Simulation summary

formula, space group, case, functional, remark, result, experimental value
HfAuGa, P-6m2, +4.5% biaxial strain in the (0001) plane, DFT (PBE), -, out-of-plane strain normal to (0001) -3.331 %, -
rhombohedral GaAsP₂Se₆, "R3, no. 146", -, DFT-LDA, -, electron effective mass m* 0.23 mₑ, -
tetragonal Ca₂CuSbO₄, "P4/mmm, no. 123", -, DFT (PBE), -, lattice parameter a 4.169 Å; lattice parameter c 6.440 Å; density ρ 4.888 g/cm^3; average nearest-neighbor distance 2.198 Å; d_min(Sb–first shell) 2.085 Å; maximum distance from Sb to its first-shell neighbors 2.085 Å, -
AlGaB2N4, Amm2, -2% uniaxial strain along [001], MACE-MPA-0 (machine-learned potential), -, V/N 8.3 Å³/atom, -
SnSi4C3Ge2, P3m1, -, GFN1-xTB (tight binding), -, lowest zone-centre optic mode frequency (negative when imaginary) 31.20 1/cm, -
rhombohedral ordered In₀.₅Ga₀.₅P₀.₂₅As₀.₇₅, "R3m, no. 160", -, DFT-LDA, -, V/N 24.2 Å³/atom, -
orthorhombic gallium aluminum nitride GaAl₂N₃, "C222, no. 21", -, GLLB-SC, -, mh* (harmonic average over directions) 0.651 mₑ, -
orthorhombic W₂C, -, -, r2SCAN meta-GGA, -, DOS within ~0.4 eV of EF 0.457 states/eV per atom, -
monoclinic ordered Cd₀.₅Hg₀.₅InAlO₄, "Pm, no. 6", "(001) biaxial strain, ε = -0.8%", DFT (PBE), doubtful, mh* (harmonic average over directions) 2.609 mₑ, -
orthorhombic magnesium cadmium tungsten telluride Mg₂CdWTe₆, "Pmmn, no. 59", -, DFT-LDA, doubtful: it includes the strain energy of another functional's geometry, energy relative to the Imm2 phase -43.49 meV/atom, -
cubic intermetallic AuZn₃, "Pm3̄m, no. 221", -, rSCAN, doubtful, DOS within ~0.2 eV of EF 0.238 states/eV per atom, -
hexagonal BaGaBO₃Cl₂, "P6₃/m, no. 176", -, DFT (PBEsol), doubtful, mh* (harmonic average over directions) 1.231 mₑ, -
trigonal indium oxide In₂O₃, "P3₁21, no. 152", -, r2SCAN meta-GGA, -, electron effective mass m* 0.14 mₑ, "In2O3 (cubic, Ia-3): electron mass = 0.3 m_e"
half-Heusler TaFeSb, -, -, WC, without LO-TO splitting, highest optical phonon frequency at Γ 278 1/cm, -
wurtzite CdSe, -, shear strain of +0.75% between the [112̄0] and [11̄00] directions, HSEsol, -, calculated band gap 1.59 eV, "unstrained CdSe (α, P63mc): band gap = 1.74 eV (298 K)"
Na3V5O14, P31m, -, r2SCAN meta-GGA, -, maximum local spin moment 0.000 μB, -